tetragonal CuCdGaS₃ in I-42d
functional: DFT (r2SCAN)
hydrogenic donor binding energy: 22.5 meV
effective Bohr radius of a hydrogenic donor: 32.3 Å
static dielectric constant for point-charge screening: 9.9

monoclinic BaGe₇N₁₀ in Pc
functional: DFT (r2SCAN)
hydrogenic donor binding energy: 18.8 meV
effective Bohr radius of a hydrogenic donor: 23.1 Å
static dielectric constant for point-charge screening: 17.0

tetragonal Cu₂MgSnS₄ in I-42m
functional: DFT (r2SCAN)
hydrogenic donor binding energy: 24.2 meV
effective Bohr radius of a hydrogenic donor: 29.7 Å
static dielectric constant for point-charge screening: 10.0

alpha-BaAlF₅
functional: DFT (r2SCAN)
hydrogenic donor binding energy: 201.8 meV
effective Bohr radius of a hydrogenic donor: 5.1 Å
static dielectric constant for point-charge screening: 8.3

monoclinic Ba₂ZnO₃ in C2/c
functional: DFT (r2SCAN)
hydrogenic donor binding energy: 21.3 meV
effective Bohr radius of a hydrogenic donor: 17.8 Å
static dielectric constant for point-charge screening: 18.7

tetragonal ordered HgGe₀.₅Si₀.₅P₂ in I-4
functional: DFT (r2SCAN)
hydrogenic donor binding energy: 4.1 meV
effective Bohr radius of a hydrogenic donor: 102.0 Å
static dielectric constant for point-charge screening: 17.4

Zn2AuAlS4 in I-42m
functional: DFT (r2SCAN)
hydrogenic donor binding energy: 29.3 meV
effective Bohr radius of a hydrogenic donor: 24.4 Å
static dielectric constant for point-charge screening: 10.1

Al2S3 in R-3c
functional: DFT (r2SCAN)
hydrogenic donor binding energy: 37.9 meV
effective Bohr radius of a hydrogenic donor: 13.2 Å
static dielectric constant for point-charge screening: 14.3

trigonal LiAgI₂ in P3m1
functional: r2SCAN+rVV10
hydrogenic donor binding energy: 134.5 meV
effective Bohr radius of a hydrogenic donor: 10.0 Å
static dielectric constant for point-charge screening: 5.5

orthorhombic SrCuScTe₃ in Cmcm
functional: r2SCAN+rVV10
hydrogenic donor binding energy: 29.3 meV
effective Bohr radius of a hydrogenic donor: 12.3 Å
static dielectric constant for point-charge screening: 19.8

InGaS3 in P61
functional: DFT (r2SCAN)
hydrogenic donor binding energy: 44.4 meV
effective Bohr radius of a hydrogenic donor: 17.3 Å
static dielectric constant for point-charge screening: 9.4

monoclinic ordered AgGaTe₀.₅S₁.₅ in C2
functional: DFT (r2SCAN)
hydrogenic donor binding energy: 21.7 meV
effective Bohr radius of a hydrogenic donor: 32.8 Å
static dielectric constant for point-charge screening: 10.1

MgHg3Te4 in I-42m
functional: r2SCAN+rVV10
hydrogenic donor binding energy: 1.9 meV
effective Bohr radius of a hydrogenic donor: 217.7 Å
static dielectric constant for point-charge screening: 17.5

orthorhombic Ga₂GeO₅ in Pnnm
functional: DFT (r2SCAN)
hydrogenic donor binding energy: 74.8 meV
effective Bohr radius of a hydrogenic donor: 11.2 Å
static dielectric constant for point-charge screening: 8.6

Mg3ZnS4 in Pmn21
functional: DFT (r2SCAN)
hydrogenic donor binding energy: 89.3 meV
effective Bohr radius of a hydrogenic donor: 11.8 Å
static dielectric constant for point-charge screening: 6.8

trigonal InSiS₃ in P-31m
functional: r2SCAN+rVV10
hydrogenic donor binding energy: 30.8 meV
effective Bohr radius of a hydrogenic donor: 22.4 Å
static dielectric constant for point-charge screening: 10.6